Calculated properties

| Compound | Space group | Theory | Result |
|---|---|---|---|
| PbGa2Se2S2 | Cccm | r2SCAN+rVV10 | b-axis hole mass mh,b 0.41 m_0; hole effective mass along the c axis 0.82 m_0; a-axis hole mass mh,a 1.8 m_0 |
| Y3SbS6 | No. 36 | r2SCAN | hole effective mass along the c axis 1.2 m_0; b-axis hole mass mh,b 2.5 m_0; a-axis hole mass mh,a 3.2 m_0 |
| Ba2CaCu2ZnO6 | P4/mmm | r2SCAN | hole eff. mass (ab plane) 0.32 m_0 |
| K2NaZnH5 | I4/mcm | r2SCAN | hole eff. mass (ab plane) 11 m_0; hole effective mass along the c axis 5.0 m_0 |
| C11H15N3O6S | No. 4 | r2SCAN+rVV10 | b-axis hole mass mh,b 6.5 m_0; a-axis hole mass mh,a 6.8 m_0 |
| Sr3CoNbO7 | No. 1 | r2SCAN+U | a-axis hole mass mh,a 0.64 m_0; hole effective mass at 11° from the normal to the ac plane 0.94 m_0 |
| Ba6Nd2Ti4O17 | No. 194 | r2SCAN | hole eff. mass (ab plane) 1.7 m_0 |
| Ba5Sm8Mn4O21 | No. 87 | r2SCAN+U | hole eff. mass (ab plane) 26 m_0; hole effective mass along the c axis 14 m_0 |